Computed values

Task: estimate the WC result for PdAuCu<sub>2</sub>In<sub>4</sub>Sn<sub>8</sub> (space group No. 12) (remark: doubtful: it includes the strain energy of another functional's geometry).
Answer: AuCuIn<sub>2</sub>Sn<sub>4</sub>–PdCuIn<sub>2</sub>Sn<sub>4</sub> mixing energy (P2/m endmembers as reference) -0.892 meV atom⁻¹